reactant complex of the gas-phase ligand exchange Pt(acac)2 + AlI3 → Pt(acac)I + Al(acac)I2, singlet; acac: acetylacetonate
functional: ωB97X-D3(BJ)
Al–O distance (bond formed in the reaction): 1.88 Å
Al-O Mayer bond order (bond formed by the reaction): 0.62

protolytic elimination of CH$_{4}$ from Al(CH$_{3}$O)$_{2}$(CH$_{3}$) + CH$_{3}$OH to form Al(CH$_{3}$O)$_{3}$ in the gas phase
functional: ωB97X-D3(BJ)
r(Al–O) for the bond formed in the first product: 1.68 Å
MBO of the newly formed Al–O bond in product 1: 1.18
Hirshfeld stockholder charge on the first product's aluminum atom: 0.71 e
H-C bond length in the second product (bond formed by the reaction): 1.10 Å
H-C Mayer BO (bond formed, product 2): 1.00